Computed values

When Cu2ZnSnS4 (I-4) is measured, the thermal conductivity is 4.72 W/(m K) (300 K). With HSE06, we obtain for kesterite-type Cu2ZnSnS4 (temperature: 300) a component of the lattice thermal conductivity tensor along c at 300 K (DFT-HSE06, BTE) of 9.04 W/m-K. With G0W0 from r²SCAN, with spin-orbit coupling where it matters, at 300 K, we obtain for Sn2Sb2Te5 [P-3m1, trigonal] a hole DOS effective mass (G0W0) of 1.22 m₀. Experimentally, Al4C3 (phase not stated) has a density of 2.95 g/cm³ (298 K, hexagonal). Calculations on Al4C3 [P63mc] with HSE06 yield a calculated minimum direct band gap of 2.56 eV, a calculated density of 2.99 g cm⁻³ and an energy relative to competing phases of 8 meV atom⁻¹. Calculations on BeGeN2 [Pna21, orthorhombic] with Boltzmann equation in r²SCAN yield a Wigner coherence term as a fraction of the total lattice thermal conductivity at 300 K (r2SCAN, Boltzmann transport) of 0.22 %, a κ_ph anisotropy ratio (max/min, 300 K, r2SCAN-BTE) of 1.06, a minimum over directions of the lattice thermal conductivity κ_l at 300 K from r2SCAN Boltzmann transport of 65.23 W/m-K, a mean relative spectral width of the phonon modes at 300 K from Boltzmann transport theory at the r²SCAN level of 0.24 % and an average κ_L at 300 K (BTE, r2SCAN) of 67.24 W/m-K. With r²SCAN+rVV10, we obtain for Bi2AlSe4Br [C2/m, monoclinic] an a-axis lattice thermal conductivity at 300 K (r2SCAN, phonon BTE) of 1.18 W/m-K, a phonon thermal conductivity along b at 300 K from r²SCAN Boltzmann transport calculations of 2.23 W/m-K, a c-axis phonon thermal conductivity κ_ph at T = 300 K (Boltzmann transport equation, r²SCAN meta-GGA) of 0.46 W/m-K, a phonon mean free path at which the normalized cumulative κ_L reaches 0.5 (BTE with r2SCAN, T = 300 K) of 11.9 nm, an isotope-pure κ_ph at T = 300 K, averaged over directions (BTE, r2SCAN) of 1.35 W/m-K and a 4-phonon to total scattering rate ratio for heat-carrying modes (phonon BTE, r2SCAN, 300 K) of 10.0 %. With r²SCAN with the gap of HSE06, with independent particles, we obtain for MgAl2GeN4 [I-42m, tetragonal] a largest principal refractive index at 450 nm of 2.16. Calculations on the (100) surface of Nb4N5 [I4/m, tetragonal] with r2SCAN yield a γ_surf of 1.73 J/m². Calculations on wolframite-type ScTaO4 (temperature: 300) with r2SCAN yield a maximum directional lattice thermal conductivity at 300 K from the Boltzmann transport equation with r2SCAN of 11.89 W/m-K, an isotope-pure κ_ph at T = 300 K, averaged over directions (BTE, r2SCAN) of 9.44 W/m-K, a 4-phonon to total scattering rate ratio for heat-carrying modes (phonon BTE, r2SCAN, 300 K) of 3.3 %, a phonon mean free path at which the normalized cumulative κ_L reaches 0.5 (BTE with r2SCAN, T = 300 K) of 42.0 nm, an a-axis lattice thermal conductivity at 300 K (r2SCAN, phonon BTE) of 9.71 W/m-K and a phonon thermal conductivity along b at 300 K from r²SCAN Boltzmann transport calculations of 6.74 W/m-K.